| Formula | System | Theory | Remark | Initial-state ΔBE(O 1s) vs. the O mean in the defect-free film [eV] | Defect-induced initial-state shift in the O 1s binding energy of the same atom [eV] |
|---|---|---|---|---|---|
| InGaZnO4 (amorphous, low density, 5.24 g/cm³) | O atom (bonded to 1 Ga and 2 Zn; 3.02 Å from the defect) at an O vacancy (charge +2; the missing O was bonded to 2 Ga and 1 Zn; nearest metals Ga at 2.3 Å, Ga at 2.8 Å, Zn at 3.4 Å and In at 4.0 Å) | DFT-r2SCAN | not checked against measurements; a learned potential made the glass; without the cell's charged background, about 0.2 eV higher per unit of positive charge; with the core hole its sign may differ | -0.24 | -0.10 |
| amorphous In-Ga oxide (In:Ga = 1:2) | O atom (bonded to 1 In and 2 Ga; 3.18 Å from the defect) at an O vacancy (charge +2; the missing O was bonded to 2 In and 1 Ga; nearest metals Ga at 2.1 Å, In at 2.4 Å, In at 2.7 Å, Ga at 3.0 Å and Ga at 3.4 Å) | DFT-r2SCAN | not checked against measurements; a learned potential made the glass; without the cell's charged background, about 0.2 eV higher per unit of positive charge; with the core hole its sign may differ | 0.19 | 0.57 |
| amorphous In-Zn oxide (In:Zn = 1:5) | O atom (bonded to 1 In and 3 Zn; 3.42 Å from the defect) at an O vacancy (charge +2; the missing O was bonded to 3 In; nearest metals In at 2.1 Å, In at 2.3 Å, In at 2.9 Å, Zn at 2.9 Å and Zn at 3.1 Å) | DFT-r2SCAN | not checked against measurements; a learned potential made the glass; includes a lasting rearrangement of the glass; without the cell's charged background, about 0.2 eV higher per unit of positive charge; with the core hole its sign may differ | -0.57 | -0.51 |
| amorphous multicomponent oxide with In, Ga and Zn cations in a mole ratio of 2:1:2 | O atom (of a hydroxyl; neighbours Zn at 1.96 Å (which has 4 O), Zn at 2.28 Å (5 O), In at 2.53 Å (6 O); H at 0.968 Å; 0.97 Å from the defect) at interstitial H (charge -1; as a hydroxyl; nearest metals Zn at 2.5 Å, In at 2.6 Å, Ga at 2.6 Å, Zn at 2.6 Å and Zn at 2.7 Å) | DFT-r2SCAN | not checked against measurements; a learned potential made the glass; it may ionize in a larger cell; metals trap two of the electrons, and in HSE06 such forms are almost never as stable as charge +1; without the cell's charged background, about 0.2 eV higher per unit of positive charge; with the core hole its sign may differ | 0.07 | 0.30 |